Calculations on the NaIn₂(101̄1) surface in No. 191 (thickness t = 8.3 Å) with r2SCAN meta-GGA (remark: doubtful: it includes the strain energy of another functional's geometry) yield a specific surface energy of 0.40 J/m^2.